Calculated properties

1. ordered W0.125Mo0.875 in #166: r2SCAN E_f 0.00 eV atom⁻¹
2. Ba2SrNpS6 in #14: r²SCAN+rVV10 E_f -1.99 eV atom⁻¹
3. Sr3Zn8Al3 in #71: r2SCAN E_f -0.24 eV atom⁻¹
4. SrCaRu2O6 in Pmc21: r2SCAN E_f -2.05 eV atom⁻¹
5. SrMnNpO5 in #2: r²SCAN+U E_f -2.89 eV atom⁻¹
6. Sr2CaUP4 in #10: r²SCAN+rVV10 E_f -1.23 eV atom⁻¹
7. ordered Ba0.2Ca0.8Zn in #123: r2SCAN E_f -0.20 eV atom⁻¹
8. FrGdTe4 in P4/nbm: r²SCAN+rVV10 E_f -1.10 eV atom⁻¹
9. Ba3Ag8Zn3 in Immm: r2SCAN E_f -0.17 eV atom⁻¹
10. CaMnOS in #36: r2SCAN E_f -2.21 eV atom⁻¹
11. RbMoO2F3 in #74: r2SCAN E_f -2.69 eV atom⁻¹
12. FeCrN2 in I-42d: r2SCAN E_f -0.43 eV atom⁻¹